| Formula | Symmetry | Functional | Computed electronic band gap [eV] |
|---|---|---|---|
| Al3InS4 | Pm | hybrid DFT (HSE06) | 2.57 |